{"compound": "ordered Sr0.2Ca0.8O", "space_group": "C2/m", "system": "electron transport", "method": "HSE06 with spin–orbit coupling", "Seebeck coefficient at 300 K (doping 1e+18 per cm³) [μV/K]": -524, "Seebeck coefficient at 300 K (doping 1e+19 per cm³) [μV/K]": -327, "Seebeck coefficient at 300 K (doping 1e+20 per cm³) [μV/K]": -146, "Seebeck coefficient at 300 K (doping 1e+21 per cm³) [μV/K]": -40}
{"compound": "Sr2InTaO6", "space_group": "C2/m", "system": "electrons", "method": "r2SCAN with spin–orbit coupling", "Seebeck coefficient at 300 K (doping 1e+18 per cm³) [μV/K]": -442, "Seebeck coefficient at 300 K (doping 1e+19 per cm³) [μV/K]": -249, "Seebeck coefficient at 300 K (doping 1e+20 per cm³) [μV/K]": -91, "Seebeck coefficient at 300 K (doping 1e+21 per cm³) [μV/K]": -60}
{"compound": "Cu2HgSnTe3S", "space_group": "Cm", "system": "electron transport", "method": "HSE06 with spin–orbit coupling", "Seebeck coefficient at 300 K (doping 1e+18 per cm³) [μV/K]": -278, "Seebeck coefficient at 300 K (doping 1e+19 per cm³) [μV/K]": -120, "Seebeck coefficient at 300 K (doping 1e+20 per cm³) [μV/K]": -38}
{"compound": "Ti3O3N2", "space_group": "Cmcm", "system": "p-type carriers", "method": "r2SCAN with spin–orbit coupling", "Seebeck coefficient at 300 K (doping 1e+18 per cm³) [μV/K]": 482, "Seebeck coefficient at 300 K (doping 1e+19 per cm³) [μV/K]": 287, "Seebeck coefficient at 300 K (doping 1e+20 per cm³) [μV/K]": 117, "Seebeck coefficient at 300 K (doping 1e+21 per cm³) [μV/K]": 39}
{"compound": "Ba2MgP2", "space_group": "Ibam", "system": "electron transport", "method": "r2SCAN with spin–orbit coupling", "remark": "The undoped crystal's own electrons and holes change the coefficient by 10 μV/K or more up to 10¹⁸ per cm³ at 900 K, and the second set's often at heavier doping and lower temperature too. Those values hang on the gap, and on giving electrons and holes the same relaxation time. r2SCAN usually makes a gap too narrow. HSE06 gives these bands a gap of 1.27 eV", "Seebeck coefficient at 300 K (doping 1e+18 per cm³) [μV/K]": -386, "Seebeck coefficient at 300 K (doping 1e+19 per cm³) [μV/K]": -197, "Seebeck coefficient at 300 K (doping 1e+20 per cm³) [μV/K]": -61, "Seebeck coefficient at 300 K (doping 1e+21 per cm³) [μV/K]": -40}
{"compound": "yttrium oxide fluoride", "space_group": "Fddd", "system": "p-type carriers", "method": "r2SCAN with spin–orbit coupling", "Seebeck coefficient at 300 K (doping 1e+18 per cm³) [μV/K]": 700, "Seebeck coefficient at 300 K (doping 1e+19 per cm³) [μV/K]": 502, "Seebeck coefficient at 300 K (doping 1e+20 per cm³) [μV/K]": 309, "Seebeck coefficient at 300 K (doping 1e+21 per cm³) [μV/K]": 149}
{"compound": "Cd4Te2SeS", "space_group": "I-42m", "system": "p-type carriers", "method": "r2SCAN with spin–orbit coupling", "remark": "The undoped crystal's own electrons and holes change the coefficient by 10 μV/K or more up to 10¹⁸ per cm³ at 900 K, and the second set's often at heavier doping and lower temperature too. Those values hang on the gap, and on giving electrons and holes the same relaxation time. r2SCAN usually makes a gap too narrow. HSE06 gives these bands a gap of 1.16 eV", "Seebeck coefficient at 300 K (doping 1e+18 per cm³) [μV/K]": 399, "Seebeck coefficient at 300 K (doping 1e+19 per cm³) [μV/K]": 223, "Seebeck coefficient at 300 K (doping 1e+20 per cm³) [μV/K]": 115, "Seebeck coefficient at 300 K (doping 1e+21 per cm³) [μV/K]": 43}
{"compound": "Ge2Sb2S5", "space_group": "P-3m1", "system": "electrons", "method": "r2SCAN with spin–orbit coupling", "remark": "The undoped crystal's own electrons and holes change the coefficient by 10 μV/K or more up to 10²⁰ per cm³ at 300 K, up to 10²⁰ at 600 K and up to 10²¹ at 900 K, and the second set's often at heavier doping and lower temperature too. Those values hang on the overlap, and on giving electrons and holes the same relaxation time. r2SCAN can close a real gap. HSE06 gives these bands a gap of 0.07 eV", "Seebeck coefficient at 300 K (doping 1e+18 per cm³) [μV/K]": -19, "Seebeck coefficient at 300 K (doping 1e+19 per cm³) [μV/K]": -22, "Seebeck coefficient at 300 K (doping 1e+20 per cm³) [μV/K]": -51, "Seebeck coefficient at 300 K (doping 1e+21 per cm³) [μV/K]": -38}